Calculated properties

crystal; symmetry; system; method; remark; result
amorphous 3:1:1 indium-gallium-zinc oxide; -; "H atom (of a hydroxyl; nearest O at 0.979 and 1.78 Å; its O has In at 2.17 Å (which has 6 O), In at 2.18 Å (6 O)) at interstitial H (charge -1; as a hydroxyl; nearest metals Ga at 2.6 Å, Ga at 2.7 Å, In at 2.7 Å, In at 2.8 Å and In at 3.2 Å)"; HSE06 on r2SCAN geometries; "such values missed their lab check, which had only other elements; a learned potential made the glass; metals trap two of the electrons, and in HSE06 such forms are almost never as stable as charge +1"; "quadrupolar coupling C_Q(²H) 0.247 MHz; ηQ 0.04"
hydroxylated alpha-Al2O3 (0001) surface with 15.3 bridging OH groups per square nanometre; -; "reaction O-H* + (O)2AlEt* → (O)3Al* + C2H6 (later ligand exchange; following O-H* + AlEt3 → O-AlEt2* + C2H6 and then O-H* + O-AlEt2* → (O)2AlEt* + C2H6; the grafted Al is bonded to two O and one OH of the surface), cell cross-section 1.37 nm² parallel to the surface"; transition-state theory on RPBE//r2SCAN+rVV10; r2SCAN+rVV10 missed its lab check on barriers; "log10 of the rate coefficient for crossing the barrier, in s⁻¹, at 100 °C -0.8; log10 of the rate coefficient for crossing the barrier, in s⁻¹, at 200 °C 2.1; log10 of the rate coefficient for crossing the barrier, in s⁻¹, at 300 °C 3.9; log10 of the rate coefficient for crossing the barrier, in s⁻¹, at 400 °C 5.3"
F_O in amorphous In-Ga oxide (In:Ga = 3:1); -; O site with Ga–O = 1.95 Å and In–O = 2.14, 2.26, 2.45 Å before defect formation; HISS; "a learned potential made the glass; not checked against measurements; one site in one model; includes a lasting rearrangement of the glass"; Fermi level, counted upwards from the conduction band minimum, at which the ion takes two electrons and parts into a neutral O vacancy and a distant ion (charge +1) 0.74 eV
m-hafnium oxide; -; V_Hf-H_i complex, total magnetic moment 1 μB for q = 0 and 0 μB for q = -1; DFT-r2SCAN; "from an extrapolated curve; such values missed their lab check"; "reorganization energy in charge state 0, from the optimized geometry of charge state -1 1.26 eV; Huang–Rhys factor in charge state 0, starting from the geometry of charge state -1 47"
AlN in the NaCl (B1) structure containing 12.5% beryllium and 12.5% zirconium on the metal sites; -; zero stress, one Al36Be6Zr6N48 special quasirandom structure (SQS); HSE06 on r2SCAN+rVV10 geometries; this method missed its lab check; calculated band gap (counting any defect levels) 3.04 eV
amorphous indium zinc oxide with an atomic In:Zn ratio of 2:1; -; O atom (bonded to 2 In and 1 Zn at 1.96 to 2.13 Å), defect-free quenched configuration #6; DFT-r2SCAN; "such values missed their lab check; a learned potential made the glass"; "¹⁷O quadrupolar coupling constant C_Q 3.05 MHz; ηQ 0.64"
4H-SiC(0001), with one OH on each top Si atom; -; band of the O-H stretch of hydrogen-bonded OH bonded to Si (9 modes per cell) at the reacting site before the step O-H* + MoO2Cl2 → O-MoO2Cl* + HCl, 1.0 nm² cell; rev-vdW-DF2; an idealized termination; mean internuclear distance r of the bonds taking part in the stretch 0.983 Å
adsorbate-free AlAs(110); -; neutral Ge atom on Al's site, cell cross-section 1.36 nm² parallel to the surface; HSE06-D3(BJ)//r2SCAN+rVV10; "r2SCAN+rVV10 missed its lab check; its electronic state is in doubt"; "segregation energy from the 6th to the 2nd atomic layer, negative if favorable -0.36 eV; subsurface segregation energy from layer 6 to layer 3, negative if favored -0.32 eV; segregation energy from the sixth to the fourth atomic layer, negative if favourable -0.21 eV"
monoclinic zirconia; -; point defect As_Zr, total magnetic moment 1 μB for q = 0 and 0 μB for q = -1; r2SCAN + one-dimensional multiphonon theory with HSE06 coupling; "one charge is never the lowest (negative U); the host also self-traps holes; from an extrapolated curve; other routes probably dominate; near or past the s-wave limit, so it only shows fast capture; such values missed their lab check badly, and real capture can be far faster"; hole capture cross section by direct multiphonon emission at 300 K for the defect in charge state -1 4.1e-14 cm²
molybdenum disilicide; I4/mmm; H diffusing interstitially, highest saddle point for diffusion in the (001) plane, H coordinated by 2 Si and 1 Mo; DFT-r2SCAN; -; "vibrational quantum of H for the lower of two modes orthogonal to the reaction coordinate (rigid host) 199 meV; energy ħω of the higher of the two H modes transverse to the diffusion path (frozen lattice) 225 meV"
amorphous indium zinc oxide with an atomic In:Zn ratio of 1:5; -; "O atom (bonded to 4 Zn; 2.79 Å from the defect) at interstitial H (charge -1; as H on metal; nearest metals Zn at 1.7 Å, Zn at 1.8 Å, Zn at 2.2 Å, Zn at 2.7 Å and Zn at 2.7 Å)"; DFT-r2SCAN; "such values missed their lab check; a learned potential made the glass; usually not the lowest form at this charge"; "¹⁷O quadrupolar coupling constant C_Q 1.43 MHz; ηQ 0.62"
otherwise H-passivated Ge(110) surface; -; reaction AlCl3(g) → AlCl2* + Cl* (dissociative adsorption) at two bonded surface atoms (bare Ge and bare Ge), cell cross-section 1.36 nm² parallel to the surface; RPBE//r2SCAN+rVV10; r2SCAN+rVV10 missed its lab check on barriers; "energy barrier measured from the adsorbed state 0.24 eV; ETS relative to separated reactants -0.29 eV; Ea,rev 0.00 eV"
first intermediate, Si-N cleavage of Si(NH2)3-NHSiF3 (silicon nitride cluster) by HF + H3O⁺ in water; -; "3 further explicit waters, etchant at 1 mol/L, its parts already together, associative path; at this point: adduct"; ωB97M-V/SMD//B3LYP-D4; -; "Wiberg bond index of the Si–N bond to the leaving group 0.68; Wiberg bond index of the newly formed Si–F bond 0.42"
amorphous Ga-Zn oxide (Ga:Zn = 1:5); -; "Zn atom (bonded to 4 O; 3.70 Å from the defect) at interstitial H (charge -1; as H on metal; nearest metals Zn at 1.6 Å, Zn at 1.7 Å, Ga at 3.3 Å, Zn at 3.4 Å and Zn at 3.5 Å)"; HSE06 on r2SCAN geometries; "such values missed their lab check; a learned potential made the glass; usually not the lowest form at this charge; includes a lasting rearrangement of the glass"; ⁶⁷Zn C_Q -11.6 MHz
β2 phase of the otherwise clean GaAs(001)-(2×4) surface; -; "reaction Ga(C2H5)2* → GaC2H5* + H* + C2H4(g) (β-hydride elimination; the group's β H atom goes to a surface As atom that is two bonds from its site) at a threefold atom at the trench's edge and the dimer atom that it bears (Ga-H and As-Ga(C2H5)2), cell cross-section 2.55 nm² parallel to the surface"; r2SCAN+rVV10; -; H-As bond length of the newly formed bond in the product 1.52 Å
N dangling bond (two Si back-bonds) carrying added H in the interface region of Si3N4 on polar GaN; -; 4.6 Å deep in a-Si3N4 on N-face GaN (000-1), interface 2; DFT-HSE06; one site in one model; net spin magnetic moment in charge state 0 0.00 μ_B
bare β-Ga2O3(010); -; reaction GaCl3(THF)* + 3 H* (on O) → Ga vacancy holding 3 H + GaCl3(THF)(g) at a top Ga atom (originally bonded to 3 O), 1.37 nm² cell; r2SCAN+rVV10; "not checked against measurements; a state may be metastable; the surface is metastable, as it has a lower form"; energy to desorb the etch product 3.10 eV
molybdenum mononitride; Pnma; Li diffusing by the vacancy mechanism, replacing molybdenum, paired with a molybdenum vacancy, axes b < c < a, rich limits from the pure elements or spontaneous vacancy formation, competing compounds not considered; DFT-r2SCAN; "this method missed its lab check; the perfect host can distort, which makes this less sure; a structure wasn't relaxed in its final electronic state; diffusion in real samples may be far faster"; "activation energy of diffusion with equilibrium vacancies, Mo-rich 3.41 eV; activation energy of diffusion with equilibrium vacancies, N-rich 2.38 eV"
3-layer stack of MoSi2N4 in AbBcBbA BcCaCcB AbBcBbA stacking; -; stacking written from the bottom layer up, anion sites capitalized; rev-vdW-DF2; "not checked against measurements; this method probably binds layers somewhat too strongly"; areal binding energy per interlayer interface 22.91 meV/Å²
COOH adsorbed on C6H6-precovered Mo(321) with 1.2 C6H6 per nm²; -; 1.67 nm² of surface per periodic cell; rev-vdW-DF2; -; "net charge of the adsorbed species by Bader analysis -0.92 e; work function shift upon adsorption 0.12 eV; highest unscaled harmonic adsorbate frequency ω_max 3495 cm^-1"
tungsten disulfide; -; S recoil, 2H, bonded to 3 W, 150-atom periodic cell, 0 K, lattice optimised with r2SCAN+rVV10, four-index PKA direction [-0.18 -0.82 1 0.12], 50° from the closest bond, path 0.8 Å from the W atom lying 3.9 Å ahead, ER = 11.9 eV (single run); r2SCAN molecular dynamics; -; "number of displaced atoms remaining (interstitial, off-site or antisite) 2; N_repl (same-species replacements) 0.00; final PKA displacement 2.0 Å"
zinc-blende Si0.5Ge0.5; -; point defect Zn_i, an ordered alloy, charge +1, spin 1/2, about Td symmetry, nucleus: Si with 4 Ge at 2.40 Å, 9.91 Å from the atom with the most spin, mean of 12 alike; DFT-HSE06; the isotropic part lacks core polarization; "²⁹Si A-tensor principal component of least magnitude -2.94 MHz; ²⁹Si principal hyperfine coupling constant (intermediate in magnitude) -3.06 MHz; silicon-29 hyperfine interaction along the principal axis of strongest coupling -4.13 MHz"
amorphous form of In2O3; -; "In atom (bonded to 6 O; 2.37 Å from the defect) at an O vacancy (charge +2; the missing O was bonded to 4 In; nearest metals In at 2.4 Å, In at 2.4 Å, In at 2.4 Å, In at 2.5 Å and In at 3.1 Å)"; DFT-r2SCAN; "not checked against measurements; a learned potential made the glass; without the cell's charged background, about 0.2 eV higher per unit of positive charge; with the core hole its sign may differ"; "ΔEB(In 1s, initial state) with respect to the pristine-film In average -0.03 eV; initial-state In 1s core-level shift (CLS) from the same atom's binding energy in the pristine structure 0.09 eV"
lanthanum-doped HfO2 in the polar Pca2_1 phase, La on 6.25% of cation sites with compensating V_O on 1.56% of O sites; -; (111) film, 0% biaxial strain, Hf30La2O63 SQS cell, homogeneous polarization switching via the tetragonal phase; DFT (LDA); "not checked against measurements; the tetragonal structure is distorted"; "switching barrier Eb 66.1 meV per formula unit; ΔE(reversed − initial), same dopant site occupancy 44.0 meV per formula unit; switched charge density along c divided by two (Ps) 50.3 μC/cm²"